When N<sub>2</sub>* dissociation to 2 N* on NH/Ir(111) at a coverage of 7.8 NH/nm² (lateral cell area: 1.03 nm²) is calculated with rev-vdW-DF2 (remark: this method missed its lab check on clean surfaces' barriers; the layer has a lower arrangement that the search missed; the layer rearranges into a higher form than its reference, and a lower one may exist), the E<sub>a</sub> of the reverse step, with the products adsorbed apart as the reference is 1.88 eV, the TS energy vs. gas-phase reactant is 3.07 eV and the coverage-induced shift of the transition-state energy from its clean-surface value, both relative to the gas phase is 1.25 eV.
When Bi on Si's site in α-quartz SiO2 (P3221) (charge 0, spin 1/2, about C1 symmetry, nucleus: Bi with 4 O at 2.02 to 2.11 Å, part of the defect, 2.11 Å from the atom with the most spin) is calculated with PBEsol on HSE06 geometries (remark: the isotropic part lacks core polarization), the ²⁰⁹Bi isotropic hyperfine coupling constant A<sub>iso</sub> is 19705 MHz and the anisotropic ²⁰⁹Bi hyperfine constant b (A∥ = a + 2b) is -35.1 MHz.
We ran optB86b-vdW on r²SCAN geometries on dissolved Nb in MoP (P-6m2) (rich limits set by the pure elements or spontaneous vacancies, ignoring other compounds) (remark: not checked against measurements) and found that its Q<sub>int</sub> (equilibrium, Mo-rich, from the most stable site) is 8.48 eV and its Q<sub>int</sub> (equilibrium, P-rich, from the most stable site) is 9.85 eV.
We ran r²SCAN on HSE06 geometries on the (C<sub>O</sub>–Sr<sub>Hf</sub>) defect complex in monoclinic hafnium oxide (P2<sub>1</sub>/c, no. 14) (charge -1, spin 1/2, on the O site with 3 Hf at a mean 2.08 Å, about C1 symmetry, nucleus: Sr with 6 O at 2.27 to 2.48 Å, part of the defect, 2.86 Å from the atom with the most spin) (remark: the isotropic part lacks core polarization) and found that its isotropic HFC of ⁸⁷Sr is 2.85 MHz and its dipolar hyperfine coupling constant T of ⁸⁷Sr (A∥ = a<sub>iso</sub> + 2T) is -0.33 MHz.
We ran PBEsol ΔSCF on HSE06 geometries on a Si atom (bonded to 3 Si at 2.30 to 2.42 Å; 2.5 Å from the defect's centre; 2.3 Å into the Si from the interface) at a Si vacancy with added 2 H (charge -1; spin moment 1 μB; 3.4 Å into the Si from the interface) in a stack of SiO<sub>2</sub>/Si(001) stack (structure 3) (remark: atoms' shifts narrowly missed their lab check; one small model of the interface; the mean of any spin-split line; the frozen core made Si's shifts 12% too large in test molecules) and found that its binding-energy shift of the Si 2p photoemission line from its mean position in the defect-free Si interior is -0.96 eV.
We ran HISS on the (Si<sub>Hf</sub>–V<sub>O</sub>) defect complex in HfZrO<sub>4</sub> (HZO) (Pc, no. 7) (at an O site coordinated by 2 Hf and 1 Zr (mean distance 2.11 Å), magnetic moment 0 μB in charge state 0 and 1 μB in charge state -1, metastable configuration in charge state 0) (remark: the host also self-traps holes; such values missed their lab check) and found that its vertical emission energy for radiative capture of a hole by the defect in charge state -1 is 4.20 eV and its vertical optical transition energy for hole ionization at q = 0 is 6.48 eV.
When the Co impurity in a Σ5(001) twist boundary of FCC Cu (substitutional at Cu site, 1.56 solute atoms/nm²) is calculated with r²SCAN + Landauer transport (remark: this method missed its lab check on pure metals' clean boundaries; the functionals differ widely on the added resistance; what a magnetic solute adds depends strongly on the functional; may not be converged), the solute-induced increase in specific grain boundary resistance is 0.009 fΩ m², the specific resistance (resistance × area) is 0.167 fΩ m², the average reflection probability R is 15.6 % and the Landauer conductance per unit area is 0.9337 ×10¹⁵ S/m².
We ran rev-vdW-DF2//r²SCAN+rVV10 on the etch step (*Ge)2(*GeH)Ge(OH) + HCl(g) → (*Ge)2GeCl(OH) + *GeH2 (HCl breaking the Ge-Ge dimer bond) on Ge(100)-(2×1), with one OH and one H on each dimer, and every OH on the same side of the row (at the Ge that starts bonded to O at 1.80, Ge at 2.44, Ge at 2.45 and Ge at 2.51 Å, whose 2.51 Å bond breaks, 1.28 nm² cell) (remark: r2SCAN+rVV10 missed its lab check on barriers; a higher saddle may lie on the way; a lower path may exist; a proton is already shared or passed in the adsorbed state) and found that its E<sub>act</sub> (adsorbed reactants → TS) is 1.56 eV.
When the Sb<sub>Y</sub> defect in cubic yttrium oxide (Ia-3, no. 206) (charge -3, spin 1/2, on the Y site with 6 O at a mean 2.28 Å, about C2 symmetry, nucleus: Y with 6 O at 2.19 to 2.35 Å, 5.85 Å from the atom with the most spin, mean of 2 alike) is calculated with r²SCAN on HSE06 geometries (remark: this charge is never the stable one), the ∫(ρ↑ − ρ↓) dV over the atom's Voronoi cell is 0.003 electrons.
We ran HSE06-D3(BJ) on r²SCAN+rVV10 geometries on one Se atom on free-standing monolayer h-BN with a four-atom hole (one N and its three neighbours) whose 6 rim atoms are replaced by O (where it lands) and found that its net spin magnetisation is 2 Bohr magnetons and its computed E<sub>LUMO</sub> − E<sub>HOMO</sub> at Γ (68 sheet atoms per periodic cell) is 1.90 eV.
When Sn on Si's site in Ni2Si (Pnma) (rich limits set by the pure elements or spontaneous vacancies, ignoring other compounds) is calculated with optB86b-vdW on r²SCAN geometries (remark: not checked against measurements), the defect formation energy of dissolved Sn, Ni-rich chemical potentials, bulk Sn reference is 0.08 eV and the defect formation energy of dissolved Sn, Si-rich chemical potentials, bulk Sn reference is 1.69 eV.
We ran harmonic transition-state theory on rev-vdW-DF2 on the reaction Al(CH3O)* → Al* + CH3O* on Al-terminated D023-ZrAl3(110) (remark: this method missed its lab check on barriers; the barrier may be far too high, as the top wasn't joined to the reactant; no saddle, as the path falls straight to the products) and found that its lg(k<sub>fwd</sub>/s⁻¹) at 200 °C is 10.3, its lg(k<sub>fwd</sub>/s⁻¹) at 300 °C is 10.8, its lg(k<sub>fwd</sub>/s⁻¹) at 400 °C is 11.1 and its log10 of the site-normalized backward rate constant in s⁻¹ at unit coverages, 300 °C is 6.5.
We ran DFT-r2SCAN on the Mg<sub>B</sub> defect in h-boron nitride (P6<sub>3</sub>/mmc, no. 194) (spin magnetic moments of 2 and 1 μB in charge states +1 and 0, respectively) (remark: it has rearranged away from the named sites) and found that its mass-weighted atomic displacement between the relaxed +1 and 0 charge states is 2.00 amu^½ Å and its largest atomic displacement between the +1 and 0 charge states is 0.30 Å.
We ran harmonic transition-state theory on RPBE//rev-vdW-DF2 on the decomposition of surface-bound HCOOH to surface-bound COOH and H on Mo(321) with 5.4 coadsorbed I atoms per nm² (lateral cell area: 1.11 nm²) (remark: the layer rearranges into a higher form than its reference, and a lower one may exist; no saddle, as the path falls straight to the products; the reactant is unbound in this method, so this means little) and found that its lg(k<sub>fwd</sub>/s⁻¹) at 200 °C is 13.0, its lg(k<sub>fwd</sub>/s⁻¹) at 300 °C is 13.0 and its lg(k<sub>fwd</sub>/s⁻¹) at 400 °C is 13.0.
We ran r²SCAN+rVV10//rev-vdW-DF2 on CH<sub>3</sub>C(ads) on RuAl(110), mixed Al–Ru termination (lateral cell area: 1.01 nm²) (remark: not checked against measurements; the slab's lower magnetic state isn't used) and found that its ΔE<sub>f</sub> per adsorbate at 8.9 nm^-2 vs. CH<sub>4</sub>(g) and H<sub>2</sub>(g), mean is 1.72 eV and its ΔE<sub>f</sub> per adsorbate at 9.9 nm^-2 vs. CH<sub>4</sub>(g) and H<sub>2</sub>(g), mean is 1.96 eV.
We ran DD-PBE0 on HSE06 geometries on the (B<sub>Si</sub>–Ti<sub>Hf</sub>) defect complex in hafnon (hafnium silicate) (charge 0, spin 1/2, about Cs symmetry, nucleus: Ti with 8 O at 1.98 to 2.28 Å, part of the defect, 2.03 Å from the atom with the most spin) (remark: transition-metal guests' couplings missed their lab check; a lower, rearranged state exists; the orbital term is left out, and may be large) and found that its ⁴⁷Ti anisotropic hyperfine coupling b (A∥ = a + 2b) is 0.21 MHz.